We ran r2SCAN ΔSCF on r2SCAN+rVV10 geometries on an N atom (bonded to 2 C and Hf; one of 3 alike) of intact adsorbed Hf(NEtMe)4 on amorphous SiO2 with 4.1 F per nm² (coverage 0.69 per nm²) (remark: not checked against measurements; one small patch, and a learned potential made the glass; the surface is metastable, as it has a lower form) and found that its N 1s core-level shift relative to N bonded to 2 C and one Hf in gas-phase Hf(NEtMe)4 is 0.61 eV, its initial-state N 1s binding energy shift with respect to N bound to 2 C and Hf in gaseous TEMAH is 1.16 eV and its final-state contribution to the N 1s core-level shift relative to N bonded to 2 C and Hf in gas-phase Hf(NEtMe)4 is -0.55 eV.